[HSE06 on r2SCAN geometries] underdense amorphous InGaZnO4 of density 5.53 g/cm³, In atom (bonded to 6 O; 2.85 Å from the defect) at interstitial H (charge -1; as a hydroxyl; nearest metals Ga at 2.4 Å, Ga at 2.5 Å, Zn at 2.5 Å, Zn at 2.7 Å and In at 2.9 Å) (remark: such values missed their lab check, which had only other elements; a learned potential made the glass; metals trap two of the electrons, and in HSE06 such forms are almost never as stable as charge +1; includes a lasting rearrangement of the glass): nuclear quadrupole interaction constant C_Q(¹¹⁵In) = -169 MHz